Crystal & Space group & Case & Method & Mean distance to the nearest neighbour [Å] & Height between the outermost atoms [Å] & Mean spacing of the layers [Å] \\
\hline
Bi$_4$Sb$_2$Te$_9$ & #12 & 2D sheet, N = 2 layers & PBE+D3(BJ) & 3.054 & 17.74 & 10.14 \\